First-principles data

Al5Se8 (space group F-43m), (001) surface, 10.4 Å film / GGA-PBEsol / γ_surf: 0.16 J m-2
Sr2Cu2ZnO2Se2 (space group I4/mmm) / PET-MAD-S 1.6+D3(BJ) (machine-learned potential) / mean atomic volume: 16.5 Å³ per atom
intermetallic TaRuPt4 (space group F-43m) / r²SCAN / mean atomic volume: 16.1 Å³ per atom
calcium platinum palladium silicide (Ca2PtPd3Si4) (space group P-4m2), neutral antisite Pt on the Pd sublattice (PtPd) (5-fold site), 40-atom host supercell / r²SCAN / average displacement of first-nearest-neighbor atoms away from the defect site: -0.004 Å / max. displacement of host atoms: 0.038 Å
intermetallic Sr6ZnIn (space group C2/m) / HISS / density of states within about 0.4 eV of the Fermi energy: 0.706 states/eV per atom
hafnium zirconium niobium nitride (Hf2Zr2NbN5) (space group I4mm), C dopant on a N site (CN) (next to 4 Hf and 2 Zr), 1 in every 25 substituted / HSE / density of states within about 0.4 eV of the Fermi energy: 0.245 states/eV per atom
tin copper oxide (Sn3CuO4), atomically thin sheet / MS-B86bl (remark: doubtful) / E_vac − E_F: 4.46 eV
delafossite cuprous aluminate (space group R-3m), Ag dopant on an Al site (AgAl), 1 in every 16 substituted / r2SCAN+rVV10 / substitution energy: 9.11 eV
calcium yttrium copper germanide (CaYCu2Ge2) (space group P-3m1) / r2SCAN+SOC / density of states within about 0.2 eV of the Fermi energy: 0.472 states/eV per atom
Sc4TaS2 (space group Cmcm) / PET-MAD-S 1.6 (machine-learned potential) / mean atomic volume: 20.2 Å³ per atom
tin disulfide (space group Fd-3m), Cu dopant on a Sn site (CuSn), dopant: Cu, 25% / HSE / theoretical energy separation between the highest filled and lowest empty states: 0.000 eV
MgMoF5 (space group C2/c), Sc substituting for Mg, 1 in 4 / HSE (remark: not the ground state) / theoretical largest energy gap near the Fermi level: 2.137 eV / net spin magnetic moment per cell: 11 Bohr magnetons / largest atomic spin magnetic moment: 1.866 Bohr magnetons
cobalt rhodium nickel silicide (CoRhNi4Si6) (space group I4/mmm) / MACE-MPA-0 (machine-learned potential) / mean atomic volume: 11.4 Å³ per atom
ordered Zr0.5Ti0.5FeH (space group C2/m) / r2SCAN+rVV10 (remark: doubtful: a missing or small moment may come from starting with too little spin, or none) / formation energy from the elements: -0.14 eV atom⁻¹
Na2Ge2BiSbTe6 (space group Cm) / HSE (remark: doubtful: it includes the strain energy of another functional's geometry) / enthalpy of mixing ΔH_mix from the P3m1 end members NaGeBiTe3 and NaGeSbTe3: 0.604 meV per atom
ordered ZnS0.5Se0.5 (space group I-42d) / MACE-MPA-0 (machine-learned potential) / formation energy from the elements: -0.76 eV atom⁻¹